Calculated properties

HgSe (Pmmn); HSE06 hybrid DFT; calculated lowest direct band-gap energy E$_{dir}$ 0.381 eV [experiment: HgSe (F-43m): band gap = 0.0 eV (zero-gap material)]